Calculated properties

Cu(111) (bare) versus SiOCH, represented by methylated amorphous SiO$_{2}$ with 2.8 Si–CH$_{3}$ and 1.4 OH per nm², initial uptake of pentakis(dimethylamido)tantalum after the inhibitor acetic acid (100 Pa; a full layer wherever it stays), under 10 Pa of precursor | transition-state theory on rev-vdW-DF2//r2SCAN+rVV10 (no better than guessing on published processes) (remark: this method missed its lab check on sticking probabilities; first steps on ideal surfaces, not a film's selectivity; one patch of a glass that a learned potential made; the slab may have a lower form; this approach missed its lab check on selectivity; uptake on Cu(111) is rough) | log10 of the uptake rate on Cu(111) over that on SiOCH (350 °C): 6.3